First-principles data

[r²SCAN+U] MgW2O6 [No. 31]: rms displacement at 298 K (O, a) = 0.075 Å, rms displacement at 298 K (O, b) = 0.077 Å, rms displacement at 298 K (O, c) = 0.080 Å
[r2SCAN] PbAlIO6 [No. 149]: rms displacement at 298 K (O, c) = 0.092 Å, rms displacement at 298 K (O, perpendicular to c) = 0.081 Å
[r2SCAN] AgHgAsS3 [Cc]: rms displacement at 298 K (As, a) = 0.125 Å, rms displacement at 298 K (As, b) = 0.114 Å, rms displacement at 298 K (As, c) = 0.113 Å, rms displacement at 298 K (S, a) = 0.121 Å, rms displacement at 298 K (S, b) = 0.115 Å, rms displacement at 298 K (S, c) = 0.128 Å
[r²SCAN+rVV10] CdZn4Te4S [No. 44]: rms displacement at 298 K (Cd, a) = 0.131 Å, rms displacement at 298 K (Cd, b) = 0.133 Å, rms displacement at 298 K (Cd, c) = 0.126 Å, rms displacement at 298 K (Zn, a) = 0.124 Å, rms displacement at 298 K (Zn, b) = 0.121 Å, rms displacement at 298 K (Zn, c) = 0.127 Å
[r2SCAN] MgS [No. 160]: rms displacement at 298 K (Mg, c) = 0.115 Å
[r2SCAN] GaAl2As3 [No. 9]: rms displacement at 298 K (Ga, a) = 0.091 Å, rms displacement at 298 K (Ga, b) = 0.090 Å, rms displacement at 298 K (Ga, c) = 0.090 Å, rms displacement at 298 K (Al, a) = 0.089 Å, rms displacement at 298 K (Al, b) = 0.089 Å, rms displacement at 298 K (Al, c) = 0.089 Å
[r²SCAN+U] YCrO4 [No. 98]: rms displacement at 298 K (Y, c) = 0.063 Å, rms displacement at 298 K (Y, perpendicular to c) = 0.073 Å, rms displacement at 298 K (Cr, c) = 0.057 Å, rms displacement at 298 K (Cr, perpendicular to c) = 0.071 Å, rms displacement at 298 K (O, c) = 0.084 Å, rms displacement at 298 K (O, perpendicular to c) = 0.101 Å
[r²SCAN+U] BiCrSbO6 [No. 102]: rms displacement at 298 K (Bi, c) = 0.054 Å, rms displacement at 298 K (Bi, perpendicular to c) = 0.071 Å, rms displacement at 298 K (Cr, c) = 0.053 Å, rms displacement at 298 K (Cr, perpendicular to c) = 0.062 Å, rms displacement at 298 K (Sb, c) = 0.049 Å, rms displacement at 298 K (Sb, perpendicular to c) = 0.059 Å
[r2SCAN] Cu2ZnSiTeS3 [No. 8]: rms displacement at 298 K (Cu, a) = 0.119 Å, rms displacement at 298 K (Cu, b) = 0.128 Å, rms displacement at 298 K (Cu, c) = 0.116 Å, rms displacement at 298 K (Zn, a) = 0.103 Å, rms displacement at 298 K (Zn, b) = 0.113 Å, rms displacement at 298 K (Zn, c) = 0.108 Å
[r²SCAN+rVV10] InAlSeS2 [No. 36]: rms displacement at 298 K (Se, a) = 0.093 Å, rms displacement at 298 K (Se, b) = 0.105 Å, rms displacement at 298 K (Se, c) = 0.107 Å, rms displacement at 298 K (S, a) = 0.104 Å, rms displacement at 298 K (S, b) = 0.114 Å, rms displacement at 298 K (S, c) = 0.095 Å
[r2SCAN] Ag2CuPO4 [No. 1]: rms displacement at 298 K (P, a) = 0.090 Å, rms displacement at 298 K (P, b) = 0.097 Å, rms displacement at 298 K (P, c) = 0.100 Å, rms displacement at 298 K (O, a) = 0.122 Å, rms displacement at 298 K (O, b) = 0.133 Å, rms displacement at 298 K (O, c) = 0.132 Å
[r2SCAN] BaTiGe2O7 [No. 5]: rms displacement at 298 K (Ba, a) = 0.082 Å, rms displacement at 298 K (Ba, b) = 0.080 Å, rms displacement at 298 K (Ba, c) = 0.094 Å, rms displacement at 298 K (Ti, a) = 0.066 Å, rms displacement at 298 K (Ti, b) = 0.072 Å, rms displacement at 298 K (Ti, c) = 0.071 Å
[r²SCAN+rVV10] TeF4 [No. 19]: rms displacement at 298 K (Te, a) = 0.122 Å, rms displacement at 298 K (Te, b) = 0.110 Å, rms displacement at 298 K (Te, c) = 0.113 Å, rms displacement at 298 K (F, a) = 0.158 Å, rms displacement at 298 K (F, b) = 0.157 Å, rms displacement at 298 K (F, c) = 0.158 Å
[r²SCAN+rVV10] ZnInGaTe2Se2 [No. 5]: rms displacement at 298 K (Se, a) = 0.105 Å, rms displacement at 298 K (Se, b) = 0.111 Å, rms displacement at 298 K (Se, c) = 0.112 Å
[r2SCAN] Cu2MnSnSe2S2 [No. 5]: rms displacement at 298 K (Cu, a) = 0.138 Å, rms displacement at 298 K (Cu, b) = 0.135 Å, rms displacement at 298 K (Cu, c) = 0.136 Å, rms displacement at 298 K (Mn, a) = 0.122 Å, rms displacement at 298 K (Mn, b) = 0.116 Å, rms displacement at 298 K (Mn, c) = 0.115 Å
[r2SCAN] GdWO4Cl [No. 12]: rms displacement at 298 K (Gd, a) = 0.083 Å, rms displacement at 298 K (Gd, b) = 0.090 Å, rms displacement at 298 K (Gd, c) = 0.084 Å, rms displacement at 298 K (W, a) = 0.079 Å, rms displacement at 298 K (W, b) = 0.098 Å, rms displacement at 298 K (W, c) = 0.077 Å